Computed values

Within HSE06-D3(BJ)//r2SCAN+rVV10 with a ωB97M-V cluster correction, the etch step (*O)2SiF2 + HCOOH(g) → (*O)SiF2(OCHO) + *OH (HCOOH breaking the Si-O back bond; once the site has reacted with 1 HF) on α-cristobalite SiO2(101) with 4.9 single silanols per nm² (1.63 nm² cell) (remark: r2SCAN+rVV10 missed its lab check on barriers; a higher saddle may lie on the way) is found to have an activation energy from the adsorbed state of 0.92 eV, a TS energy relative to isolated reactants of 0.28 eV and an energy barrier for the reverse reaction of 0.18 eV.
The etch step (*N)SiF3 + H2O(g) → *NH + SiF3(OH)(g) (H2O breaking the last Si-N back bond; once the site has reacted with 2 HF) on (0001) face of beta-Si<sub>3</sub>N<sub>4</sub> bearing 6.0 fluorine atoms and 6.0 NH groups per square nanometer (A<sub>cell</sub> = 1.50 nm²) was studied in RPBE//r2SCAN+rVV10 (remark: r2SCAN+rVV10 missed its lab check on barriers), where its activation energy from the adsorbed state equals 1.44 eV, its TS energy relative to isolated reactants equals 1.33 eV and its reverse activation energy relative to the adsorbed products equals 2.12 eV.